Calculated properties

- Ba3Sb2P (P-62m): r2SCAN's bands fitted to HSE06's (with spin-orbit coupling) band-gap energy of the bands employed, from HSE06 with spin-orbit coupling (SOC) 0.65 eV
- pyrochlore Lu2V2O7: r2SCAN+U with the gap of HSE06, with independent particles Im(ñ) of the film at 365 nm 0.18, n (film, λ = 365 nm) 2.49
- SbSe2 (C2/m): r2SCAN+rVV10 ΔH_f -0.2 eV per atom
- Li2GeO3 (C2/c): hybrid DFT (HSE06) magnetic moment per atom 0.0 μB/atom
- titanium tungsten nitride Ti3WN4 (Pm-3m): r2SCAN, from the optical spectrum Drude plasma frequency 8.43 eV
- barium strontium lead oxide BaSrPb2O6 (Fm-3m), (110) surface: DFT (r2SCAN) E_surf 0.8 J/m^2
- rhombohedral Sb2Te3: r2SCAN+rVV10 lattice contribution to the thermal conductivity along a at 300 K (Boltzmann transport, r2SCAN functional) 2.05 W/m-K, phonon thermal conductivity along b at 300 K from r²SCAN Boltzmann transport calculations 2.05 W/m-K, lattice thermal conductivity κ_L in the c direction at 300 K from the phonon BTE with the r2SCAN functional 0.71 W/m-K, r2SCAN BTE mean free path Λ_50 at 50% thermal conductivity accumulation at 300 K 14.9 nm, average lattice thermal conductivity κ_L at 300 K without isotope scattering (Boltzmann transport equation, r2SCAN) 1.61 W/m-K, relative weight of four-phonon processes in the scattering of heat-conducting phonons at 300 K (r2SCAN Boltzmann transport) 9.2 % [measured: thermal conductivity 4 W/(m K) (in the basal plane, bulk, approximate), thermal conductivity 1 W/(m K) (along c, bulk, approximate)]
- BaMg3Hg2 intermetallic (C2/m): DFT (r2SCAN) bulk resistivity at room temperature 47 μΩ cm
- manganese oxide Mn5O8 (C2/m): harmonic phonons (r2SCAN, with PBEsol+U's Born charges) r2SCAN ZPE 73.7 meV/atom, r²SCAN maximum phonon frequency ω_max 705 cm-1, lowest cell-doubling phonon frequency (r2SCAN, negative if imaginary) 57 cm-1, ratio of the frequencies just above and just below the lowest phonon gap in r2SCAN (1 for a gapless spectrum) 1, volumetric lattice heat capacity C_V/V at 298 K from r2SCAN harmonic phonons 2.934 MJ/(m³·K)
- BaCuVO3(PO4) (Pnma): r2SCAN+U average volume per atom 13 Å3/atom
- Ni3RhAl4 intermetallic (P4/mmm), (104) surface, spin-paired calculation: DFT (r2SCAN) work function φ 4.9 eV
- Cr4GeS8 (F-43m): DFT (r2SCAN) ΔH_f -0.9 eV per atom